DFT results

hybrid DFT (HSE06) predicts that Li$_{4}$Zr$_{3}$O$_{8}$ (lithium zirconium oxide) in C2/m has a calculated band gap of 4.66 eV.